Computed values

* single Sn dopant in the polar phase of HfO₂ at a relative chemical potential Δμ(O) of −2 eV: our DFT code (r2SCAN, Freysoldt) (remark: Fermi level 2 eV below the conduction edge) formation energy 0.489 eV
* CuInSe₂ doped to 10^20.7 cm⁻³ with zinc and prepared at a growth temperature of 650 °C, a copper share of 0.75 and an anion share of 1: VASP (PBEsol with hybrid band edges) log₁₀ of the free-hole density n_h in cm⁻³ 17.00, acceptor level above the valence band maximum 0.0386 eV, log₁₀ of the charge carried by compensating defects in e per cm³ 20.63, supersaturation expressed as a chemical potential difference -0.211 eV
* 20 µm of 3C-GaP, doped to 5e15 cm⁻³: Quantum ESPRESSO (PBE) electrical breakdown voltage 134 V, maximum electric field at breakdown 0.439 MV/cm, field required for an electron-initiated impact ionization coefficient of 10⁴/cm 0.478 MV/cm, drift velocity of electrons at the breakdown electric field 0.735 10⁷ cm/s
* KPaO₃ (100) [Pm3̄m, cubic]: DFT-r2SCAN surface energy per unit area 1.02 J/m2
* CeRh₂Si₂ [I4/mmm, tetragonal]: DFT-PBE ρ 7.88 g/cm3, energy above the convex hull of competing phases -62 meV per atom, cohesive energy per atom 6.05 eV per atom, Fermi-level density of states 1.08 per eV per atom
* PbGeS₂ [P2₁, monoclinic]: r2SCAN+rVV10 energy above the convex hull of competing phases 37 meV per atom
* Th₂TlC₂Te₂ [C2/m, monoclinic]: r2SCAN+rVV10 average volume per atom 26.3 Å^3/atom
* ErNi2Sn2 [P4/nmm]: DFT-r2SCAN (remark: 4f moments left out) total magnetic moment per atom 0.00 μ_B/atom
* fcc palladium monohydride: r2SCAN+rVV10 total magnetic moment per atom 0.00 μ_B/atom
* crystal of silicon grown at 1050 °C with boron impurities at a density of 10^18.9 cm⁻³: HSE with exchange set by host (25% Si, 33% Ge) log₁₀ of the free-hole density n_h in cm⁻³ 18.90, acceptor level above the valence band maximum 0.0283 eV, supersaturation expressed as a chemical potential difference -0.190 eV
* VAlB₄ [P6/mmm, hexagonal]: DFT-r2SCAN total magnetic moment per atom 0.00 μ_B/atom
* AgPaTe₃ [Cmcm, orthorhombic]: r2SCANh total magnetic moment per atom 0.00 μ_B/atom